Simulation summary

r²SCAN+rVV10 run on RhSbS4 in C2/m, monoclinic, at 600 K finished: wavenumber below which vibrational modes carry 50% of the heat current = 70 cm⁻¹, wavenumber below which vibrational modes carry 90% of the heat current = 144 cm⁻¹
r²SCAN run on tantalum arsenide Ta5As4 in I4/m, tetragonal, As 3d core level, reference: arsenic, in space group 166 finished: core-level binding energy referenced to the Fermi level = 40.56 eV, core-electron binding energy shift (ΔCEBE) = -1.14 eV, initial-state CLS = -1.16 eV, final-state part of the XPS binding energy shift = 0.02 eV